{"compound": "rutile MgF2", "space_group": "P42/mnm", "system": "(001) surface, film thickness 9.3 Å", "method": "PBE0@PBE", "electron affinity [eV]": 1.27}
{"compound": "Nb1 Re1 Si1", "space_group": "P31m", "system": "neutral silicon monovacancy (6-fold site), 27-atom host supercell, chemical potentials taken from the elemental phases", "method": "optB88-vdW", "remark": "doubtful: it includes the strain energy of another functional's geometry", "defect formation energy [eV]": 0.62}
{"compound": "C1 Ge1 Si2", "space_group": "R3m", "system": "(11-20) surface, film thickness 6.7 Å", "method": "PET-OMAD-S (machine-learned potential)", "remark": "doubtful: the cells may differ in a second way, such as a distortion that only some of them made, so their differences needn't come from the stated change", "surface energy [J/m²]": 0.73}
{"compound": "β1-NiZn", "system": "iron replacing nickel, dopant: Fe, 12.5%", "method": "DFT-LDA", "density of states within about 0.4 eV of the Fermi level [states/eV per atom]": 0.525, "spin polarisation near the Fermi level [%]": -32.32, "net spin moment of the cell [μB]": 1.948, "largest spin moment on one atom [μB]": 2.048}
{"compound": "Cd1 Pb4 S1 Te4", "space_group": "R3m", "system": "(11-20) surface, film thickness 8.8 Å", "method": "HSE06 hybrid DFT", "calculated band gap [eV]": 1.61}
{"compound": "O4 Pb3 Sn1", "space_group": "I4mm", "system": "freestanding sheet, 2 monolayers", "method": "r²SCAN+rVV10", "remark": "doubtful", "ionization potential [eV]": 3.63}
{"compound": "Hf2 O16 Pb1 Si4 Sn1", "space_group": "Imm2", "method": "DFT (PBEsol)", "hole mass (harmonic mean over directions) [m_e]": 1.904}
{"compound": "ordered Zr0.25Ti0.75O2", "space_group": "Cm", "system": "nitrogen replacing oxygen (site 1 of 8), 1/24 substitution", "method": "DFT (PBEsol)", "net spin moment of the cell [μB]": 1}
{"compound": "Fe6 Mn1", "space_group": "C2/m", "system": "(001) surface, film thickness 11.3 Å", "method": "CHGNet 0.3.0 (machine-learned potential)", "surface energy [J/m²]": 1.64}
{"compound": "Cu2 F1 N1", "space_group": "P-4m2", "system": "neutral fluorine monovacancy, 32-atom host supercell, chemical potentials taken from the elemental phases", "method": "DFT (PBE)", "defect formation energy [eV]": 3.23}
{"compound": "Bi2 In1 Sb1 Te6", "system": "neutral tellurium monovacancy (next to 4 Bi, 1 In and 1 Sb) in a sheet, 20-atom host supercell, chemical potentials taken from the elemental phases", "method": "SCAN", "remark": "doubtful: it includes the strain energy of another functional's geometry", "defect formation energy [eV]": 1.62}
{"compound": "Bi2 Se4 Zn1", "system": "arsenic replacing selenium (next to 3 Zn) in a sheet, dopant: As, 25%", "method": "DFT (PBEsol)", "remark": "doubtful", "net spin moment of the cell [μB]": 0.153, "largest spin moment on one atom [μB]": 0.022}
{"compound": "Ge4 Si5 Sn3", "space_group": "P3m1", "system": "neutral silicon monovacancy (site 4 of 5), supercell size: 36 atoms", "method": "r²SCAN+rVV10", "remark": "doubtful", "net spin moment of the cell [μB]": 0.000}
{"compound": "rutile TiO2", "space_group": "P42/mnm", "system": "(001) surface, film thickness 7.4 Å", "method": "HSE06 hybrid DFT", "electron affinity [eV]": 3.50, "measured": "TiO2 (rutile, P42/mnm): electron affinity 4 eV (single crystal, derived from Au barrier height, assuming effective mass 9 m0, Au Schottky barrier)"}
{"compound": "CuAu-ordered Ga2AsSb", "space_group": "P-4m2", "system": "neutral As vacancy, under +2.4% of biaxial strain in the (001) plane, 32-atom cell, from the pure elements", "method": "DFT-LDA", "remark": "doubtful: it includes the strain energy of another functional's geometry", "defect formation energy [eV]": 3.34}
{"compound": "BaTiNi2Sb2", "space_group": "R3m", "system": "(11-20) surface, 4.3 Å film", "method": "DFT (PBE)", "ionization potential [eV]": 3.42}
{"compound": "Zn5S2Se2Te", "space_group": "R3m", "method": "Stillinger-Weber (force field)", "shear modulus (Hill average) [GPa]": 34.24, "Young's modulus (Hill average) [GPa]": 91.20, "elastic constant C11 [GPa]": 155.5, "elastic constant C12 [GPa]": 76.47, "elastic constant C13 [GPa]": 58.77, "elastic constant C33 [GPa]": 123.6}
{"compound": "N4 Ti3 W1", "space_group": "P-3m1", "system": "neutral nitrogen monovacancy (next to 6 Ti), supercell size: 32 atoms", "method": "DFT-LDA", "density of states within about 0.4 eV of the Fermi level [states/eV per atom]": 0.462}
{"compound": "ordered Si0.5Ge0.5", "space_group": "Cm", "system": "neutral silicon monovacancy (next to 2 Ge and 2 Si), 36-atom supercell, Si-rich conditions", "method": "r2SCAN meta-GGA", "remark": "doubtful: it includes the strain energy of another functional's geometry", "defect formation energy [eV]": 3.37}
{"compound": "Bi1 C2 V1", "space_group": "P3m1", "method": "PBE+D3(BJ)", "volume [Å³ per atom]": 15.3}
{"compound": "TaNb4N5", "space_group": "P-6m2", "system": "Ti substituting for Ta, 1 in 4", "method": "r2SCAN meta-GGA", "substitution energy [eV]": -0.47}
{"compound": "ordered In0.8Ga0.2As", "space_group": "Cm", "system": "nitrogen replacing arsenic (site 1 of 5), 1/15 substitution", "method": "r2SCAN meta-GGA", "substitution energy [eV]": 1.29}
{"compound": "half-Heusler ScNiSb", "space_group": "F-43m", "system": "neutral antisite scandium on the nickel sublattice, 24-atom host supercell, chemical potentials taken from the elemental phases", "method": "r2SCAN meta-GGA", "defect formation energy [eV]": 4.63}
{"compound": "L12 PtNi3", "system": "zinc replacing platinum, 1/8 substitution", "method": "DFT (PBE)", "substitution energy [eV]": -0.14}
{"compound": "Ba2Sn5Ge", "space_group": "Amm2", "method": "PET-OMAD-S (machine-learned potential)", "transverse speed of sound in a polycrystal [km/s]": 1.615, "elastic Debye temperature [K]": 172.8}
{"compound": "ordered PdSn0.5Ge0.5", "space_group": "Pmn21", "system": "(100) surface, film thickness 3.6 Å", "method": "DFT-LDA", "calculated band gap [eV]": 0.00}
{"compound": "ordered Hg0.2Zn0.8S", "space_group": "R3m", "method": "DFT (PBEsol)", "lattice constant a [Å]": 3.843, "lattice constant c [Å]": 47.62, "density [g/cm³]": 5.091, "mean distance to the nearest neighbour [Å]": 2.333, "shortest distance between two atoms [Å]": 2.301}
{"compound": "Hg1 Mg1 Te3 Zn1", "space_group": "P3m1", "system": "(11-20) surface, film thickness 6.7 Å", "method": "HSE06@PBE", "calculated band gap [eV]": 2.25}
{"compound": "Pd1 Pt1 Si1", "space_group": "F-43m", "system": "aluminum replacing silicon, 1/8 substitution", "method": "DFT (PBE)", "density of states within about 0.4 eV of the Fermi level [states/eV per atom]": 0.372}
{"compound": "Cd1 Se1", "system": "(10-10) surface slab, thickness of about 8 Å, with substitution of the outermost Se by S", "method": "DFT (PBE)", "electron affinity [eV]": 4.48}
{"compound": "Bi1 Li2 Nb1 O6", "space_group": "R-3", "system": "(11-20) surface, film thickness 7.8 Å", "method": "SevenNet-l3i5 (machine-learned potential)", "surface energy [J/m²]": 0.87}
{"compound": "Ag1 Hf1 Rb1 Te3", "space_group": "P21/m", "system": "(010) surface, film thickness 4.2 Å", "method": "PW91", "remark": "doubtful: it includes the strain energy of another functional's geometry", "surface energy [J/m²]": 0.23}